{"compound": "Sn2SiGeS4Se4", "space_group": "C2", "method": "r²SCAN", "crystallographic density Dx [g/cc]": 3.872, "average nearest-neighbor distance ⟨dNN⟩ [Å]": 2.266, "cell parameter a [Å]": 8.406, "b lattice parameter [Å]": 9.577, "c-axis length [Å]": 8.340, "lattice angle β of the conventional cell [degrees]": 91.91}